Computed values

* FePd$_6$In [P4/mmm, #123]: r2SCAN number of 3d electrons per iron atom in filled states 6.3, centre of gravity of the occupied Fe 3d states with respect to the Fermi energy -4.08 eV, number of 4d electrons per palladium atom in filled states 9.3, centre of gravity of the occupied Pd 4d states with respect to the Fermi energy -2.73 eV, number of 5s electrons per indium atom in filled states 1.1, centre of gravity of the occupied In 5s states with respect to the Fermi energy -5.99 eV
* Cu$_3$AlS$_4$ [I$\bar{4}$2m, #121]: r2SCAN (remark: metallic, and in good metals electrons carry most of the heat) electronic heat conductivity λ$_e$ at 300 K by the Wiedemann–Franz–Lorenz law 19 W/mK, K/G 3.68, longitudinal speed of sound 5.49 km s⁻¹, transverse sound velocity 2.45 km s⁻¹, v$_m$ 2.77 km s⁻¹, Debye temperature 315 K, lower limit of lattice thermal conductivity 0.85 W/mK
* Sc4Ti2Ge3N3 [C2/c]: HSE06 theoretical bandgap 0.0 eV
* Pd$_{12}$InBi$_3$ [P4/mmm, #123]: r2SCAN Re(ε) at 633 nm -6.6, optical dielectric constant (imaginary part, 633 nm) 37
* C17H8Br2O3 [C2/c]: r²SCAN+rVV10 electron band mass 6.80 mₑ
* Y$_2$Ni$_8$P [Amm2, #38]: r2SCAN formation energy from the elements -0.5 eV per atom
* CaCrSi2O6 [Pbca]: r²SCAN+U shifted to the HSE06 gap long-wavelength refractive index 1.68, high-frequency dielectric constant 2.81, refractive index at 589 nm 1.69, birefringence in the long-wavelength limit 0.014, birefringence at a wavelength of 589 nm 0.014, V-number 57
* GdIrGe$_2$ [Immm, #71]: r2SCAN elastic constant C$_{11}$ 214 GPa, elastic constant C$_{12}$ 61.9 GPa, elastic constant C$_{13}$ 105 GPa, elastic constant C$_{22}$ 267 GPa, elastic constant C$_{23}$ 82.4 GPa, elastic constant C$_{33}$ 202 GPa
* NaTlCe$_2$Te$_4$ [P2/m, #10]: HSE06 theoretical min. direct gap 1.76 eV
* BaHgSiS$_4$ [Ama2, #40]: r²SCAN+rVV10 cell volume per atom 26 Å³ per atom
* Fe2Pd5Cu [I4/mmm]: r2SCAN bulk resistivity times mean free path along the axis where the product is largest 40.1 ×10⁻¹⁶ Ω m²
* La5Ag [P4/mmm]: r2SCAN nearest-neighbour La–Ag distance 3.30 Å, shortest La–La distance 3.76 Å